crystal	system	theory	remark	total energy minus the energies of bulk rutile (P42/mnm) and isolated NH3 at 0 K [meV per cation]	total energy of the uncleaved crystal relative to that of bulk rutile (space group P42/mnm) [meV per cation]
free-standing (001)-oriented anatase TiO2 film (I41/amd, 6 cation layers thick)	2×2 slab, coverage of 1 NH3 per 57 Å² on each face	r2SCAN on r2SCAN+rVV10 geometries	not checked against measurements; these methods wrongly put other TiO2 phases below rutile	216.6	-42.5